Calculated properties

adsorbate-free amorphous HfO2, reaction [C4H9S]* + Hf(NMe2)4 → NMe2* + [C4H9S]Hf(NMe2)3 (Hf(NMe2)4 = tetrakis(dimethylamido)hafnium) at a full inhibitor layer of butanethiol (bound by BuSH → C4H9S* + H*; 0.8 per nm²), surface cell area 1.19 nm², p = 10 Pa by transition-state theory on ωB97M-V//r2SCAN+rVV10 (remark: not checked against measurements; in the adsorbed product the ligand only bridges to the surface; no saddle was found; one patch of a glass that a learned potential made; the products lie above the transition state; with estimated vibrations) → log10 of the net rate per site in s⁻¹, ignoring competing reactions (150 °C) -21.8, log10 of the net rate per site in s⁻¹, ignoring competing reactions (250 °C) -13.4, log10 of the net rate per site in s⁻¹, ignoring competing reactions (350 °C) -7.7